Cs2SrZn2SeS3 in Cm
functional: PBEsol
isotropic aggregate VP: 3.392 km/s
polycrystalline transverse sound velocity: 1.962 km/s
θD from elastic constants: 214.0 K

MgZn3S2Te2 in R3m
functional: HSE06
calculated minimum vertical band gap: 1.411 eV
directionally averaged hole effective mass (harmonic mean): 0.355 m0

Ag2CuIn in I4/mmm
functional: TM
density of electronic states g(E) within roughly 0.2 eV on either side of the Fermi level: 0.297 states/eV per atom
average vF: 11.87 10⁵ m/s

Tl2ICl in Amm2, +1% biaxial strain in the (001) plane, other dimensions held
functional: rVV10
remark: without LO-TO splitting
highest optical phonon frequency at Γ: 112 cm-1